First-principles data

theta-CuAl2 (No. 140) was studied in LDA, where its DOS near E_F (about ±0.4 eV) equals 0.344 states/eV per atom.
A niobium atom occupying a tin lattice site in MoSnS2Se2 (No. 156) (1/4 substitution) was studied in PBE+D3(BJ), where its a-axis lattice constant equals 3.393 Å, its c equals 12.38 Å, its average distance from the impurity site to the 6 nearest atoms equals 2.511 Å and its relative change in volume per atom equals -0.808 %.